Simulation summary

amorphous In-Ga-Zn oxide (In:Ga:Zn = 2:1:3), Zn atom (bonded to 4 O at 1.92 to 2.06 Å), defect-free, quenched sample 3
functional: r2SCAN meta-GGA
remark: such values missed their lab check; a learned potential made the glass
⁶⁷Zn C_Q: 12.7 MHz
EFG asymmetry parameter η: 0.51

a-In–Ga–Zn–O with cation ratio In:Ga:Zn = 1:4:1, Zn atom (bonded to 4 O; 2.30 Å from the defect) at an O vacancy (charge +2; the missing O was bonded to 1 In, 1 Ga and 1 Zn; nearest metals Ga at 2.0 Å, Zn at 2.3 Å, In at 2.8 Å, Ga at 3.1 Å and Zn at 3.1 Å)
functional: HSE06 on r²SCAN geometries
remark: such values missed their lab check; a learned potential made the glass; includes a lasting rearrangement of the glass
⁶⁷Zn C_Q: 38.1 MHz

amorphous Ga-Zn oxide (Ga:Zn = 2:1), Zn atom (bonded to 4 O at 1.90 to 2.09 Å), defect-free, quenched sample 4
functional: HSE06 on r²SCAN geometries
remark: such values missed their lab check; a learned potential made the glass
⁶⁷Zn C_Q: -21.6 MHz

amorphous Ga-Zn oxide (Ga:Zn = 1:1), Zn atom (bonded to 5 O; to 4 O without the defect; 3.97 Å from the defect) at an O vacancy (charge +2; the missing O was bonded to 2 Ga and 1 Zn; nearest metals Ga at 2.0 Å, Ga at 2.1 Å, Zn at 2.5 Å, Ga at 3.3 Å and Ga at 3.4 Å)
functional: r2SCAN meta-GGA
remark: such values missed their lab check; a learned potential made the glass
⁶⁷Zn C_Q: -25.9 MHz
EFG asymmetry parameter η: 0.52

a-In–Ga–Zn–O with cation ratio In:Ga:Zn = 1:3:2, Zn atom (bonded to 4 O at 1.94 to 2.04 Å), defect-free, melt-quenched sample 8
functional: r2SCAN meta-GGA
remark: such values missed their lab check; a learned potential made the glass
⁶⁷Zn C_Q: 14.3 MHz
EFG asymmetry parameter η: 0.50

amorphous indium-zinc oxide (2:1 In:Zn), Zn atom (with a share of the trapped electrons; neighbours O at 1.89, 1.90 and 2.01 Å; nearest metal In at 2.73 Å; 2.32 Å from the defect) at interstitial H (charge -1; as a hydroxyl; nearest metals Zn at 2.3 Å, Zn at 2.4 Å, Zn at 2.7 Å, In at 2.7 Å and In at 3.0 Å)
functional: HSE06 on r²SCAN geometries
remark: such values missed their lab check; a learned potential made the glass; it may ionize in a larger cell; metals trap two of the electrons, and in HSE06 such forms are almost never as stable as charge +1
⁶⁷Zn C_Q: -31.7 MHz
EFG asymmetry parameter η: 0.70

amorphous In-Ga-Zn oxide (In:Ga:Zn = 3:1:1), Zn atom (bonded to 4 O; 2.78 Å from the defect) at interstitial H (charge -1; as H on metal; nearest metals Zn at 1.7 Å, In at 1.8 Å, Zn at 2.8 Å, Ga at 3.1 Å and In at 3.2 Å)
functional: LAK on r²SCAN geometries
remark: such values missed their lab check; a learned potential made the glass; usually not the lowest form at this charge
⁶⁷Zn C_Q: 34.6 MHz

a-In–Ga–Zn–O with cation ratio In:Ga:Zn = 1:1:2, Zn atom (bonded to 4 O; 3.23 Å from the defect) at an O vacancy with one H 3.4 Å away (charge -1; as H on metal; the missing O was bonded to 1 Ga and 3 Zn; the metals nearest to the vacant site are Zn at 1.5 Å, Ga at 1.6 Å, Zn at 2.8 Å, Zn at 3.3 Å and Zn at 3.4 Å)
functional: LAK on r²SCAN geometries
remark: such values missed their lab check; a learned potential made the glass; metals trap two of the electrons, and in HSE06 such forms are almost never as stable as charge +1; the sign means little, as η is near 1
⁶⁷Zn C_Q: 18.3 MHz

amorphous indium-zinc oxide (1:5 In:Zn), Zn atom (with a share of the trapped electrons; neighbours O at 1.97, 1.98 and 2.09 Å; nearest metal Zn at 2.59 Å; 1.48 Å from the defect) at an O vacancy with one H 2.3 Å away (charge -1; as H on metal; the missing O was bonded to 1 In and 4 Zn; the metals nearest to the vacant site are Zn at 1.5 Å, Zn at 1.7 Å, Zn at 2.0 Å, Zn at 2.4 Å and In at 2.4 Å)
functional: HSE06 on r²SCAN geometries
remark: such values missed their lab check; a learned potential made the glass; it may ionize in a larger cell; metals trap two of the electrons, and in HSE06 such forms are almost never as stable as charge +1
⁶⁷Zn C_Q: 15.0 MHz
EFG asymmetry parameter η: 0.23

amorphous Ga-Zn oxide (Ga:Zn = 1:5), Zn atom (bonded to 4 O; 3.95 Å from the defect) at interstitial H (charge -1; as a hydroxyl; nearest metals Zn at 2.5 Å, Zn at 2.6 Å, Zn at 2.7 Å, Zn at 2.8 Å and Zn at 2.9 Å)
functional: LAK on r²SCAN geometries
remark: such values missed their lab check; a learned potential made the glass; metals trap two of the electrons, and in HSE06 such forms are almost never as stable as charge +1; includes a lasting rearrangement of the glass
⁶⁷Zn C_Q: 13.9 MHz

amorphous InGaZnO4, Zn atom (bonded to 4 O; 2.47 Å from the defect) at interstitial H (charge -1; as H on metal; nearest metals Zn at 1.6 Å, In at 1.9 Å, Zn at 2.5 Å, Ga at 3.5 Å and Ga at 3.5 Å)
functional: LAK on r²SCAN geometries
remark: such values missed their lab check; a learned potential made the glass; usually not the lowest form at this charge
⁶⁷Zn C_Q: 22.1 MHz

a-In–Ga–Zn–O with cation ratio In:Ga:Zn = 1:3:6, Zn atom (bonded to 4 O at 1.93 to 2.11 Å), defect-free, melt-quenched sample 8
functional: HSE06 on r²SCAN geometries
remark: such values missed their lab check; a learned potential made the glass
⁶⁷Zn C_Q: -24.9 MHz

a-In–Ga–Zn–O with cation ratio In:Ga:Zn = 3:2:1, Zn atom (bonded to 4 O at 1.92 to 2.14 Å), defect-free, melt-quenched sample 3
functional: r2SCAN meta-GGA
remark: such values missed their lab check; a learned potential made the glass
⁶⁷Zn C_Q: 24.6 MHz
EFG asymmetry parameter η: 0.52

amorphous indium-zinc oxide (1:1 In:Zn), Zn atom (bonded to 4 O; 2.60 Å from the defect) at an O vacancy with one H 4.2 Å away (charge +1; as H on metal; the missing O was bonded to 3 In and 1 Zn; the metals nearest to the vacant site are In at 2.0 Å, In at 2.3 Å, In at 2.5 Å, Zn at 2.6 Å and Zn at 2.6 Å)
functional: LAK on r²SCAN geometries
remark: such values missed their lab check; a learned potential made the glass; the sign means little, as η is near 1
⁶⁷Zn C_Q: -18.5 MHz

amorphous indium-zinc oxide (1:2 In:Zn), Zn atom (bonded to 4 O at 1.92 to 2.02 Å), defect-free, melt-quenched sample 7
functional: r2SCAN meta-GGA
remark: such values missed their lab check; a learned potential made the glass
⁶⁷Zn C_Q: -14.0 MHz
EFG asymmetry parameter η: 0.28

amorphous indium-zinc oxide (5:1 In:Zn), Zn atom (bonded to 4 O; 3.41 Å from the defect) at an O vacancy holding one H (charge +1; as H on metal; the missing O was bonded to 4 In; nearest metals In at 2.0 Å, In at 2.4 Å, In at 2.4 Å, In at 2.9 Å and In at 3.4 Å)
functional: HSE06 on r²SCAN geometries
remark: such values missed their lab check; a learned potential made the glass
⁶⁷Zn C_Q: 15.5 MHz

amorphous gallium-zinc oxide (1:2 Ga:Zn), Zn atom (bonded to 4 O; 3.56 Å from the defect) at interstitial H (charge +1; as a hydroxyl; nearest metals Zn at 2.2 Å, Ga at 2.5 Å, Zn at 2.5 Å, Zn at 2.9 Å and Ga at 3.0 Å)
functional: r2SCAN meta-GGA
remark: such values missed their lab check; a learned potential made the glass; the sign means little, as η is near 1
⁶⁷Zn C_Q: -19.5 MHz
EFG asymmetry parameter η: 0.95

a-In–Ga–Zn–O with cation ratio In:Ga:Zn = 5:1:6, Zn atom (neighbours O at 1.99, 2.06 and 2.07 Å; H at 1.64 Å; nearest metal In at 2.90 Å; 1.64 Å from the defect) at an O vacancy with one H 2.7 Å away (charge -1; as H on metal; the missing O was bonded to 1 In, 1 Ga and 1 Zn; the metals nearest to the vacant site are Ga at 1.6 Å, Zn at 1.7 Å, In at 2.3 Å, Zn at 3.2 Å and Zn at 3.7 Å)
functional: r2SCAN meta-GGA
remark: such values missed their lab check; a learned potential made the glass; it may ionize in a larger cell; metals trap two of the electrons, and in HSE06 such forms are almost never as stable as charge +1
⁶⁷Zn C_Q: -16.3 MHz
EFG asymmetry parameter η: 0.61

a-In–Ga–Zn–O with cation ratio In:Ga:Zn = 3:1:2, Zn atom (bonded to 4 O; 3.59 Å from the defect) at interstitial H (charge -1; as a hydroxyl; nearest metals Ga at 2.6 Å, In at 2.7 Å, In at 2.7 Å, Zn at 2.8 Å and Zn at 2.8 Å)
functional: r2SCAN meta-GGA
remark: such values missed their lab check; a learned potential made the glass; metals trap two of the electrons, and in HSE06 such forms are almost never as stable as charge +1; includes a lasting rearrangement of the glass
⁶⁷Zn C_Q: -20.1 MHz
EFG asymmetry parameter η: 0.76

amorphous In-Zn oxide (In:Zn = 1:3), Zn atom (bonded to 4 O; to 5 O without the defect; 3.90 Å from the defect) at interstitial H (charge -1; as a hydroxyl; nearest metals In at 2.4 Å, In at 2.5 Å, Zn at 2.6 Å, Zn at 2.8 Å and In at 3.0 Å)
functional: r2SCAN meta-GGA
remark: such values missed their lab check; a learned potential made the glass; it may ionize in a larger cell; metals trap two of the electrons, and in HSE06 such forms are almost never as stable as charge +1
⁶⁷Zn C_Q: 30.9 MHz
EFG asymmetry parameter η: 0.27